{"formula": "TaIrO4", "sg": "I41md", "case": "Ir vacancy, in the growth that favours it most", "xc": "r2SCAN with HSE06 band edges", "remark": "further charges may be stable; The perfect crystal gains by a distortion that a defect or a carrier set off in another calculation, so it is probably unstable at 0 K, and these numbers are for the undistorted form", "formation energy in the -3 charge state with the Fermi level at the valence band maximum [eV]": 2.46}